| Formula | Theory | Radius of the largest interstitial hole, to the nearest nucleus [Å] |
|---|---|---|
| Σ67 (337)[1-10] symmetric tilt grain boundary in rock-salt MgO | DFT-r2SCAN | 2.43 |